Simulation summary

Formula & Space group & Method & Calculated energy band gap [eV] \\
\hline
nitric acid monohydrate ((H3O)NO3) & No. 146 & hybrid DFT (HSE06) & 5.65 \\